Q: What does harmonic transition-state theory on RPBE//rev-vdW-DF2 give for the surface step MoO2Br2* + Si* → MoO2Br* + SiBr* on the (110) face of molybdenum (remark: a lower path, on which other bonds change too, may exist)?
A: The 200 °C forward rate constant per site at unit coverages, log10(k/s⁻¹) is 3.2, the 300 °C forward rate constant per site at unit coverages, log10(k/s⁻¹) is 4.8, the 400 °C forward rate constant per site at unit coverages, log10(k/s⁻¹) is 6.0 and the log10(k_rev/s⁻¹) at 300 °C, per site at unit coverages is 7.5.

Q: What does rev-vdW-DF2 give for adsorbed C2H5 on Ni/Si-terminated NiSi(111)?
A: The net Bader charge of the adsorbate is -0.61 e, the ΔWF on adsorption, 1.16 nm² per adsorbate is -0.26 eV and the wavenumber of the stiffest harmonic adsorbate mode is 2991 1/cm.

Q: What does HSE06 hybrid DFT give for nitrogen substituting for oxygen in amorphous indium gallium zinc oxide (In:Ga:Zn = 4:1:1) (oxygen position formerly bound to one zinc (2.02 Å) and three indium atoms (2.16, 2.16, 2.39 Å)) (remark: a learned potential made the glass; not checked against measurements, and a related check on crystals missed; the RPA puts such levels lower in energy; one site in one model)?
A: The charge-state transition level (-/+) under the CBM is 0.67 eV.

Q: What does HSE06 hybrid DFT give for a regular C–C bond in the near-interface region of SiO2-covered 4H-SiC polar surfaces (structural model 4) (1.1 Å into the 4H-SiC from interface 1, the Si face, (0001), of 4H-SiC against SiO2, total charge 0, reaction: C-C + HCl → C-Cl + H-C) (remark: one path at one site in one model; more than one step, with one saddle converged; not checked against measurements)?
A: The transition-state energy relative to the isolated neutral site and gas-phase HCl is 5.60 eV.

Q: What does CCSD(T)//ωB97X-D3(BJ) give for Si(OSiH3)(g) + e⁻ → Si(g) + SiH3O⁻(g) (remark: not checked against measurements)?
A: The thermodynamic threshold (T = 0 K) is 1.96 eV.

Task: estimate the DD-PBE0 on HSE06 geometries result for a substitutional chlorine impurity in C (space group Fd-3m, no. 227) (charge -2, spin 1/2, about Cs symmetry, nucleus: Cl with 3 C at 1.73 to 2.06 Å, part of the defect, 2.06 Å from the atom with the most spin).
Answer: quadrupolar coupling constant C_Q of chlorine-35 -65.5 MHz and spin-up minus spin-down electron count in the atom's Voronoi cell 0.195 electrons

Q: What does optB88-vdW//rev-vdW-DF2 give for CCHCHC(C)CHC(ads) → CCHCHCCHC(ads) + C(ads) on Ir(111) (remark: not checked against measurements)?
A: The reaction energy relative to isolated adsorbed species, without coadsorbate interactions is 0.04 eV.

Q: What does r2SCAN+rVV10 give for the reaction O-H* + HfI4 → O-HfI3* + HI at a full inhibitor layer of ethanol (bound by EtOH + OH* → C2H5O* + H2O; 5.9 per nm²) on amorphous HfO2 with 6.7 OH per 100 Å² of surface (1.19 nm² supercell) (remark: not checked against measurements; one patch of a glass that a learned potential made; the separated products may be too high)?
A: The reaction energy between isolated reactants and isolated products is -0.19 eV.

Q: What does r2SCAN meta-GGA give for a Zn atom (bonded to 4 O; to 5 O without the defect; 2.17 Å from the defect) at an O vacancy (charge +2; the missing O was bonded to 2 Ga and 1 Zn; nearest metals Zn at 2.2 Å, Ga at 2.3 Å, Ga at 2.6 Å, Zn at 3.3 Å and Zn at 3.5 Å) in amorphous oxide with a metal composition of In:Ga:Zn = 1:2:1 (remark: such values missed their lab check; a learned potential made the glass)?
A: The ⁶⁷Zn quadrupole coupling C_Q (eQV_zz/h) is -25.8 MHz and the asymmetry parameter of the nuclear quadrupole interaction is 0.57.

Q: What does CCSD(T) with measured sublimation enthalpies and rev-vdW-DF2's formation energy of the solid give for the reaction Ti(C6H6)2(g) + Si2Cl6(g) + 3 H2(g) → TiSi2(s) + 2 C6H6(g) + 6 HCl(g)?
A: The change in enthalpy on reaction, ΔH, at 298 K is 2.55 eV.

Task: estimate the r2SCAN + a Boltzmann size-effect model result for β-MgPd3 (orientation-averaged, single crystal, diffuse surface scattering (p = 0)) (remark: not checked against measurements; its bulk resistivity comes from a calculation that missed its lab check).
Answer: ρ(295 K) of a square wire, w = h = 5 nm 27.5 μΩ·cm, ρ(295 K) of a square wire, w = h = 10 nm 18.3 μΩ·cm, ρ(295 K) of a square wire, w = h = 20 nm 13.4 μΩ·cm and ρ(295 K) of a square wire, w = h = 50 nm 10.3 μΩ·cm

Task: estimate the r2SCAN meta-GGA result for InN.
Answer: distance between In and its 3 nearest N neighbours 2.16 angstrom, radial force constant k_r between In and each of its 3 nearest N neighbours 7.0 eV/Å², separation between indium and its 4th closest neighboring nitrogen atom 2.17 angstrom and bond-stretching force constant k between In and its 4th closest N atom 6.5 eV/Å²

Task: estimate the r2SCAN meta-GGA result for an O atom (bonded to 2 Ga and 1 Zn; 2.78 Å from the defect) at an O vacancy (charge +2; the missing O was bonded to 3 Ga; nearest metals Ga at 2.0 Å, Ga at 2.2 Å, Ga at 2.4 Å, Zn at 3.1 Å and Ga at 3.1 Å) in amorphous Ga-Zn-O with Ga:Zn = 2:1 (remark: such values missed their lab check; a learned potential made the glass).
Answer: ¹⁷O quadrupole coupling constant (C_Q) 4.29 MHz and asymmetry parameter of the nuclear quadrupole interaction 0.58

Task: estimate the CCSD(T)//ωB97X-D3(BJ) result for the gas-phase dissociation AlMe2(NSi2H6) → AlMe2 + NSi2H6 (remark: not checked against measurements).
Answer: D_0 5.06 eV

Task: estimate the HSE06 on r2SCAN geometries result for an O atom (bonded to 1 In, 1 Ga and 2 Zn; 3.46 Å from the defect) at an O vacancy (charge 0; the missing O was bonded to 1 Ga and 3 Zn; nearest metals Zn at 1.7 Å, Zn at 1.8 Å, Ga at 1.8 Å, Zn at 2.6 Å and In at 3.4 Å) in a-InGaZnO4 (remark: such values missed their lab check; a learned potential made the glass).
Answer: ¹⁷O quadrupole coupling constant (C_Q) 2.00 MHz

Task: estimate the transition-state theory on optB88-vdW//r2SCAN+rVV10 result for the reaction O-H* + Ru(EtCp)2 → O-Ru(EtCp)* + EtCpH (Ru(EtCp)2 = bis(ethylcyclopentadienyl)ruthenium) at a full inhibitor layer of bis(dimethylamino)dimethylsilane (bound by SiMe2(NMe2)2 + H* → SiC4H12N* + C2H7N; 2.0 per nm²) on β-Si3N4(0001) with 6.0 × 10¹⁴ cm⁻² OH and 6.0 × 10¹⁴ cm⁻² NH (A = 1.50 nm², P = 10 Pa) (remark: not checked against measurements; from a constrained structure, not a true saddle; the final products' energy is unknown; the slab has a lower form; with estimated vibrations).
Answer: log10(net TOF / s⁻¹) at 150 °C, without competing reactions -41.2, log10(net TOF / s⁻¹) at 250 °C, without competing reactions -33.5 and log10(net TOF / s⁻¹) at 350 °C, without competing reactions -28.3

Q: What does PBE0-D3(BJ) give for the gas-phase reaction Co(acac)(cod) + NH3 → Co(NH2)(cod) + Hacac (acac: acetylacetonato, cod: 1,5-cyclooctadiene) (remark: not checked against measurements; a ground state's spin is unsure)?
A: The molar enthalpy of reaction, Δ_rH_m, at 298 K is 135.5 kJ mol⁻¹ and the ΔS of reaction at T = 298 K and p = 1 bar is 49 J/(mol K).

Task: estimate the CCSD(T)//ωB97X-D3(BJ) result for the gas-phase electron-impact dissociative ionization e + BOF2 → BOF⁺ + F + 2e (remark: not checked against measurements).
Answer: thermodynamic threshold (T = 0 K) 16.17 eV

Q: What does r2SCAN-D4//ωB97X-D3(BJ) give for the gas-phase dissociative electron attachment e⁻ + InMe2(StBu) → InMe2⁻ + StBu (remark: not checked against measurements)?
A: The thermodynamic threshold (T = 0 K) is 1.90 eV.

Q: What does HSE06-D3(BJ)//r2SCAN+rVV10 give for the etch step (*NH)(*O)2SiF + HF(g) + HF(g) → (*O)2SiF2···*NH2 + HF(g) (HF adding across the Si-N back bond, with a second HF as the proton's relay; NH in place of one of the site's O neighbours) on α-cristobalite SiO2(101) with 4.9 single silanols per nm² (1.63 nm² cell) (remark: r2SCAN+rVV10 missed its lab check on barriers)?
A: The activation energy from the adsorbed state is 0.61 eV, the transition-state energy relative to the separated reactants is -0.37 eV and the energy barrier of the back reaction from the adsorbed products is 0.35 eV.

Task: estimate the scalar-relativistic Hartree-Fock result for an isolated pair of neutral Sb and Tl atoms (lowest electronic state found, head-on collision, by centre-of-mass energy) (remark: not checked against measurements).
Answer: minimum internuclear distance at a collision energy of 300 eV 1.044 angstrom, minimum internuclear distance at a collision energy of 1000 eV 0.779 angstrom and minimum internuclear distance at a collision energy of 3000 eV 0.572 angstrom

Q: What does r2SCAN meta-GGA give for a single Au self-diffusion hop by the vacancy mechanism in AuAl (space group P21/m, no. 11) (jump between equivalent 2e Au sites (nearest neighbor Al at 2.61 Å), distance 3.43 Å, vector (0, -1, 0) in fractional coordinates, β = 92°) (remark: not checked against measurements; may depend on the cell's size)?
A: The forward hop barrier is 1.50 eV.

Task: estimate the DD-PBE0 result for interstitial H in amorphous In-Ga-Zn-O with an In:Ga:Zn atomic ratio of 3:1:1 (averaged over sites) (remark: a learned potential made the glass; not checked against measurements; some of its traps are shallow in r2SCAN, and may ionise in a larger cell).
Answer: relative energy of OH beside two trapped electrons with respect to the hydride (q = -1) -0.40 eV

Task: estimate the HSE06 on r2SCAN geometries result for a Ga atom (bonded to 4 O at 1.81 to 1.88 Å) in amorphous In-Ga-O with In:Ga = 1:1 (non-defective cell, melt-quench realization 2) (remark: such values missed their lab check; a learned potential made the glass).
Answer: ⁷¹Ga quadrupolar coupling constant C_Q 15.3 MHz

Task: estimate the r2SCAN+rVV10 result for tetragonal (P42/nmc) ZrO2 doped with 25 at.% Ce (cation basis) (stress-free, Zr24Ce8O64 SQS supercell, one configuration).
Answer: average volume per cation 35.22 Å3

Q: What does PBEsol + Landauer transport give for Ta at the (10-11)[1-210] symmetric tilt grain boundary in hcp Ru (replacing Ru, 2.53 solute atoms per nm²) (remark: the same calculation in r2SCAN missed its lab check on pure metals' clean boundaries; may not be converged)?
A: The additional specific resistance due to the solute is 0.117 fΩ m², the resistance-area product is 0.401 fΩ m², the R̄ is 39.3 % and the G/A (Landauer) is 0.9807 ×10¹⁵ S/m².

Task: estimate the harmonic transition-state theory on RPBE//rev-vdW-DF2 result for the reaction MoO2Cl2* + Si* → MoO2Cl* + SiCl* on Mo/Si-terminated tetragonal MoSi2(110).
Answer: 200 °C forward rate constant per site at unit coverages, log10(k/s⁻¹) 5.9, 300 °C forward rate constant per site at unit coverages, log10(k/s⁻¹) 7.3, 400 °C forward rate constant per site at unit coverages, log10(k/s⁻¹) 8.2 and log10(k_rev/s⁻¹) at 300 °C, per site at unit coverages 6.8

Q: What does r2SCAN+rVV10//rev-vdW-DF2 give for the reaction CoCp(CO)2* → Co(CO)2* + (Cp)* on Co/Si-terminated CoSi2(110) (remark: this method puts whole depositions too far uphill)?
A: The reaction energy relative to isolated adsorbed species, without coadsorbate interactions is -0.67 eV.

Task: estimate the r2SCAN+rVV10 result for a C atom (bonded to 3 H and C) of intact adsorbed EtCOOH on clean Si(100)-p(2×2) with buckled dimers (coverage 0.85 × 10¹⁴ cm⁻²).
Answer: smallest bonded C–H distance 1.09 angstrom, longest C–H bond 1.10 angstrom, bond distance R(C–C) 1.52 angstrom and Δz above the uppermost heavy atom of the adsorbate-free surface 2.7 angstrom

Q: What does r2SCAN+rVV10 give for octafluorocyclobutane adsorbed on bare monoclinic ZrO2(-111) (molecularly adsorbed at 0.75 per nm²)?
A: The surface deformation energy is 0.02 eV, the ΔE_def of the adsorbate is 0.03 eV, the interaction energy between the distorted adsorbate and distorted surface is -0.71 eV and the adsorption energy contribution from nonlocal vdW correlation is -0.37 eV.

Task: estimate the ωB97M-V/C-PCM//B3LYP-D4 result for the reaction of H3O⁺(aq) with the ZrO2 model cluster Zr(OH)2F-OZr(OH)3 that hydrolyzes the Zr–O bond (hydrolysis in 1 M etchant with 3 extra explicit solvent waters) (remark: this method missed its lab check; the change with temperature is unreliable; the metal has fewer neighbors than in many solids, so may react far more easily than its film; the metal may hold too few waters; ωB97M-V's barriers on metals are below measured ones; forms with a further bridge, which can be much lower, were left out).
Answer: decadic logarithm of the Eyring–Polanyi rate per bond in s⁻¹ at 80 °C with etchant at 1 mol dm⁻³ 2.5 and decadic logarithm of the Eyring–Polanyi rate per bond in s⁻¹ at 160 °C with etchant at 1 mol dm⁻³ 4.2

Task: estimate the HSE06 on r2SCAN geometries result for an O atom (bonded to 1 In and 2 Ga; 3.10 Å from the defect) at an O vacancy holding one H (charge +1; as H on metal; the missing O was bonded to 1 In and 2 Ga; nearest metals Ga at 1.9 Å, Ga at 1.9 Å, In at 2.7 Å, Zn at 3.4 Å and In at 3.5 Å) in amorphous oxide with a metal composition of In:Ga:Zn = 1:3:2 (remark: such values missed their lab check; a learned potential made the glass).
Answer: ¹⁷O quadrupole coupling constant (C_Q) 6.34 MHz